Computed values

Within r2SCAN, without spin-orbit coupling, at 300 K, Zn8Ge6IrNbO24 (space group P-1) is found to have an electron effective mass for density of states calculations of 0.38 mₑ and a density of states effective mass of holes m_dh of 7.19 mₑ.
Within r2SCAN+rVV10, without spin-orbit coupling, at 300 K, Ac3AuSiSe7 (space group P63) is found to have an electron effective mass for density of states calculations of 1.16 mₑ and a density of states effective mass of holes m_dh of 2.75 mₑ.
Within r2SCAN+rVV10, Ba2CaMoO6 (space group I4/m) is found to have an electron effective mass for density of states calculations of 1.94 mₑ, a density of states effective mass of holes m_dh of 9.82 mₑ, a minimum energy separation to the next conduction band for states near the CBM of 0.80 eV, a lightest principal electron mass of 0.81 mₑ, a heaviest principal electron mass of 1.07 mₑ and a magnitude of the exchange splitting of the conduction band edge of 0.00 eV.
Within a calculation of effective masses (r2SCAN on HSE06's structure, without spin-orbit coupling), BN (space group P63mc) is found to have an electron effective mass for density of states calculations of 1.08 mₑ, a density of states effective mass of holes m_dh of 1.56 mₑ, an average hole effective mass of 0.96 mₑ, a minimum energy separation to the next conduction band for states near the CBM of 0.33 eV, a lightest principal electron mass of 0.49 mₑ and a heaviest principal electron mass of 0.52 mₑ.
LiSi2N3 (space group Cmc21) was studied in a calculation of effective masses (r2SCAN on HSE06's structure, without spin-orbit coupling), where its electron effective mass for density of states calculations equals 0.99 mₑ, its density of states effective mass of holes m_dh equals 5.82 mₑ, its average hole effective mass equals 1.97 mₑ, its minimum energy separation to the next conduction band for states near the CBM equals 0.12 eV, its lightest principal electron mass equals 0.42 mₑ and its heaviest principal electron mass equals 1.70 mₑ.
GaAlAs2O8 (space group P-31m) was studied in r2SCAN+rVV10, where its electron effective mass for density of states calculations equals 0.29 mₑ, its density of states effective mass of holes m_dh equals 6.47 mₑ, its minimum energy separation to the next conduction band for states near the CBM equals 2.32 eV, its lightest principal electron mass equals 0.28 mₑ, its heaviest principal electron mass equals 0.32 mₑ and its magnitude of the exchange splitting of the conduction band edge equals 0.00 eV.
HgCl2 (space group P42/mnm) was studied in r2SCAN+rVV10, where its electron effective mass for density of states calculations equals 0.38 mₑ, its density of states effective mass of holes m_dh equals 3.07 mₑ, its minimum energy separation to the next conduction band for states near the CBM equals 1.54 eV, its lightest principal electron mass equals 0.27 mₑ, its heaviest principal electron mass equals 0.77 mₑ and its magnitude of the exchange splitting of the conduction band edge equals 0.00 eV.
Within a calculation of effective masses (r2SCAN on HSE06's structure, without spin-orbit coupling), Ca3Ga4O9 (space group Cmm2) is found to have an electron effective mass for density of states calculations of 0.38 mₑ, a density of states effective mass of holes m_dh of 6.19 mₑ, an average hole effective mass of 5.68 mₑ, a minimum energy separation to the next conduction band for states near the CBM of 1.47 eV, a lightest principal electron mass of 0.37 mₑ and a heaviest principal electron mass of 0.41 mₑ.
Within r2SCAN+rVV10, In2Ge2O7 (space group P21/c) is found to have an electron effective mass for density of states calculations of 0.27 mₑ, a density of states effective mass of holes m_dh of 7.09 mₑ, a minimum energy separation to the next conduction band for states near the CBM of 2.34 eV, a lightest principal electron mass of 0.27 mₑ, a heaviest principal electron mass of 0.28 mₑ and a magnitude of the exchange splitting of the conduction band edge of 0.00 eV.
Within r2SCAN, SrCa2O3 (space group C2/m) is found to have an electron effective mass for density of states calculations of 1.08 mₑ, a density of states effective mass of holes m_dh of 3.39 mₑ, a minimum energy separation to the next conduction band for states near the CBM of 0.98 eV, a lightest principal electron mass of 0.53 mₑ, a heaviest principal electron mass of 0.61 mₑ and a magnitude of the exchange splitting of the conduction band edge of 0.00 eV.
α-GaAsO4 was studied in r2SCAN+rVV10, where its electron effective mass for density of states calculations equals 0.42 mₑ, its density of states effective mass of holes m_dh equals 26.26 mₑ, its minimum energy separation to the next conduction band for states near the CBM equals 1.36 eV, its lightest principal electron mass equals 0.39 mₑ, its heaviest principal electron mass equals 0.44 mₑ and its magnitude of the exchange splitting of the conduction band edge equals 0.00 eV.
MgBe3S4 (space group P63mc) was studied in a calculation of effective masses (r2SCAN on HSE06's structure, without spin-orbit coupling), where its electron effective mass for density of states calculations equals 0.80 mₑ, its density of states effective mass of holes m_dh equals 2.38 mₑ, its average hole effective mass equals 1.45 mₑ, its minimum energy separation to the next conduction band for states near the CBM equals 1.01 eV, its lightest principal electron mass equals 0.35 mₑ and its heaviest principal electron mass equals 0.60 mₑ.
Ga2SiO5 (space group Pnnm) was studied in r2SCAN, where its electron effective mass for density of states calculations equals 0.37 mₑ, its density of states effective mass of holes m_dh equals 7.30 mₑ, its minimum energy separation to the next conduction band for states near the CBM equals 2.32 eV, its lightest principal electron mass equals 0.35 mₑ, its heaviest principal electron mass equals 0.40 mₑ and its magnitude of the exchange splitting of the conduction band edge equals 0.00 eV.
Na2HgCl4 (space group Fd-3m) was studied in r2SCAN+rVV10, where its electron effective mass for density of states calculations equals 0.42 mₑ, its density of states effective mass of holes m_dh equals 6.23 mₑ, its minimum energy separation to the next conduction band for states near the CBM equals 0.44 eV, its lightest principal electron mass equals 0.43 mₑ, its heaviest principal electron mass equals 0.43 mₑ and its magnitude of the exchange splitting of the conduction band edge equals 0.00 eV.
Within r2SCAN+rVV10, without spin-orbit coupling, at 300 K, LiSrAs (space group P63/mmc) is found to have an electron effective mass for density of states calculations of 1.32 mₑ and a density of states effective mass of holes m_dh of 0.87 mₑ.
Mg26ZnS27 (space group F-43m) was studied in r2SCAN, where its electron effective mass for density of states calculations equals 0.28 mₑ, its density of states effective mass of holes m_dh equals 6.00 mₑ, its minimum energy separation to the next conduction band for states near the CBM equals 0.66 eV, its lightest principal electron mass equals 0.28 mₑ, its heaviest principal electron mass equals 0.28 mₑ and its magnitude of the exchange splitting of the conduction band edge equals 0.00 eV.